Na$_3$La$_3$S$_3$Te$_2$Se (Cm, No. 8) by r²SCAN+SOC -> atomic volume 29 Å³ per atom
HfTaNi6 (P-6m2) by PET-OMat-S (machine-learned potential) -> atomic volume 13 Å³ per atom